Q: What does PET-MAD-S 1.6 (machine-learned potential) give for monoclinic Ge4Pd3Ru (space group Pm) (+1% biaxial strain in the (001) plane)?
A: The elastic strain energy is 1.741 meV atom⁻¹ and the half-trace of the in-plane stress tensor (compression negative) is 1.734 GPa.

Task: estimate the PBEsol+D3(BJ) result for tetragonal germanium disulfide (space group I-42d) (+1% biaxial strain in the (100) plane).
Answer: calculated E_gap 2.02 eV
Experiment gives unstrained GeS2 (phase not stated) a band gap of 3.4 eV.